DFT results

DD-r²SCAN run on diamond cubic Si (Fd-3m), (Al(Si) + In(Si)) complex, M_tot = 0 μ_B at q = 0, M_tot = 1 μ_B at q = -1 (remark: such values missed their lab check) finished: full width at half maximum of the emission band at 0 K for electron capture at charge 0 = 0.17 eV, free-to-bound emission linewidth at 0 K (hole capture in charge state -1) = 0.13 eV
DD-r²SCAN run on InGaZnO4 (P2/m), (N(O) + Si(Ga)) complex, no cation disorder, O site with first shell of 2 Ga + 2 Zn at mean distance 2.03 Å, net spin moment 1 μB in charge state +1 and 0 μB in charge state 0 (remark: such values missed their lab check) finished: free-to-bound emission linewidth at 0 K (hole capture in charge state 0) = 0.45 eV
HISS run on wurtzite AlN (P63mc), Ti on Al's site next to interstitial H, net spin 1 μB at charge +1 and 0 μB at charge 0, in a metastable form at charge 0 (remark: one charge is never the lowest (negative U); a lower electronic state was found; such values missed their lab check) finished: free-to-bound emission linewidth at 0 K (hole capture in charge state 0) = 0.59 eV
r²SCAN run on HfZrO4 (Pc), Mg on Hf's site next to a vacancy of O, on the O site with 2 Hf + 2 Zr neighbours at a mean 2.19 Å, net spin 1 μB at charge -1 and 0 μB at charge -2, in a metastable form at charge -1 (remark: the host also self-traps holes; such values missed their lab check) finished: free-to-bound emission linewidth at 0 K (hole capture in charge state -2) = 0.48 eV